Q: What does DFT-PBEsol give for intermetallic ScTaPd6 (Cmmm)?
A: The ΔH_f is -0.7 eV atom⁻¹.

Task: estimate the DFT-PBEsol result for SnPb2STe2 (P-3m1).
Answer: ΔH_f -0.4 eV atom⁻¹

Q: What does rSCAN give for intermetallic NbCo4Ga3 (I4/mmm) (remark: doubtful: it includes the strain energy of another functional's geometry)?
A: The ΔH_f is -0.3 eV atom⁻¹.

Task: estimate the PET-OMat-S (machine-learned potential) result for intermetallic BaCuPb2 (Cmcm).
Answer: ΔH_f -0.3 eV atom⁻¹

Q: What does DFT (r2SCAN) give for MgZnSe2 (magnesium zinc selenide) (Pmc21)?
A: The ΔH_f is -1.1 eV atom⁻¹.

Task: estimate the hybrid DFT (HSE06) result for intermetallic Nb2MnCu9 (P4/mmm) (remark: not the ground state; doubtful: it includes the strain energy of another functional's geometry).
Answer: ΔH_f 0.3 eV atom⁻¹

Q: What does DFT (r2SCAN) give for intermetallic Ru6Al5Sn (Cmmm)?
A: The ΔH_f is -0.6 eV atom⁻¹.

Task: estimate the DFT (r2SCAN) result for Ag2HgSiSeTe3 (Cm) (50% unlike-species pairs, Cm ordering).
Answer: ΔH_f -0.1 eV atom⁻¹

Experimentally, UGa3 (Pm-3m) has a formation enthalpy of -102 kJ/mol, or -0.265 eV/atom (Cu3Au type, 298 K, dynamic differential calorimetry).
Q: What does DFT (LDA) give for intermetallic UGa3 (Pm-3m)?
A: The ΔH_f is -0.2 eV atom⁻¹.

Task: estimate the rVV10 result for BaAsTe2F (C2/m).
Answer: ΔH_f -1.5 eV atom⁻¹

Q: What does TM give for Mg3MoO6 (magnesium molybdenum oxide) (C2/m) (remark: doubtful: it includes the strain energy of another functional's geometry)?
A: The ΔH_f is -2.4 eV atom⁻¹.

Task: estimate the rVV10 result for intermetallic LuCu4Al8 (I4/mmm).
Answer: ΔH_f -0.3 eV atom⁻¹

Q: What does DFT-PBEsol give for intermetallic CoAu5 (C2/m)?
A: The ΔH_f is 0.1 eV atom⁻¹.

Task: estimate the hybrid DFT (HSE06) result for BeCdSiO4 (I-4).
Answer: ΔH_f -2.5 eV atom⁻¹

Task: estimate the DFT-PBEsol result for PbBeZn2Se4 (lead beryllium zinc selenide) (P3m1).
Answer: ΔH_f -0.5 eV atom⁻¹

Q: What does DFT-PBEsol give for intermetallic FeCo7 (Pmmm)?
A: The ΔH_f is 0.0 eV atom⁻¹.

Q: What does r2SCAN+rVV10+SOC give for intermetallic CaIr2Sn7 (I4/mmm)?
A: The ΔH_f is -0.3 eV atom⁻¹.

Task: estimate the optPBE-vdW result for Ga5Al3Sb8 (Amm2) (remark: doubtful: it includes the strain energy of another functional's geometry).
Answer: ΔH_f -0.2 eV atom⁻¹

Q: What does optB88-vdW give for intermetallic Ta2W2Ir (I4/mmm) (remark: doubtful: it includes the strain energy of another functional's geometry)?
A: The ΔH_f is -0.2 eV atom⁻¹.

Task: estimate the r2SCAN+rVV10 result for intermetallic Ru6Rh6CuNi3 (Fmm2).
Answer: ΔH_f 0.1 eV atom⁻¹

Task: estimate the DFT (LDA) result for Mg2Sc6O (Fm-3m) (remark: doubtful: it includes the strain energy of another functional's geometry).
Answer: ΔH_f -0.7 eV atom⁻¹

Q: What does PET-OMAD-S (machine-learned potential) give for SrCaPd2Cd4Si2 (C2)?
A: The ΔH_f is -0.4 eV atom⁻¹.

Q: What does SCAN+rVV10 give for BiGaTeO6 (P312)?
A: The ΔH_f is -1.5 eV atom⁻¹.

Task: estimate the DFT-PBEsol result for Au2CdZn (I4/mmm).
Answer: ΔH_f -0.2 eV atom⁻¹

Q: What does SevenNet-0 (machine-learned potential) give for Ca2RuZnO6 (I4/m)?
A: The ΔH_f is -1.9 eV atom⁻¹.

Task: estimate the DFT-PBEsol result for intermetallic Zr4RuAu (P4/mmm).
Answer: ΔH_f -0.4 eV atom⁻¹

Task: estimate the BLYP result for intermetallic TiNbMo3Al3 (Pmm2) (remark: doubtful: it includes the strain energy of another functional's geometry).
Answer: ΔH_f -0.2 eV atom⁻¹

Task: estimate the DFT-PBEsol result for Cs6OSe2 (P-3m1).
Answer: ΔH_f -1.1 eV atom⁻¹

Q: What does PET-OMat-S (machine-learned potential) give for HfPt2P2 (hafnium platinum phosphide) (P-3m1)?
A: The ΔH_f is -0.7 eV atom⁻¹.

Task: estimate the SevenNet-l3i5 (machine-learned potential) result for intermetallic Nb2Ti4Mo3 (P-3m1).
Answer: ΔH_f -0.1 eV atom⁻¹

Task: estimate the r2SCAN+rVV10 result for SnIn2Se4 (tin indium selenide) (R3m) (10% unlike-species pairs, R3m ordering).
Answer: ΔH_f -0.6 eV atom⁻¹

Task: estimate the MACE-MPA-0 (machine-learned potential) result for Ca2IrPtO6 (calcium iridium platinum oxide) (P-3m1).
Answer: ΔH_f -1.5 eV atom⁻¹